a single Mo adatom on Mo(110) with Ta in a quarter of its top layer | r2SCAN+rVV10 (remark: the added element's arrangement is assumed) | minimum adatom–Mo distance in the ground-state adsorption geometry: 2.42 angstrom | adatom height at the lowest-energy site, relative to the outermost atom of the clean surface: 1.75 angstrom | Bader charge in the ground-state adsorption site: -0.16 e | unsigned Hirshfeld spin moment of the adatom in its ground-state adsorption site: 0.00 Bohr magnetons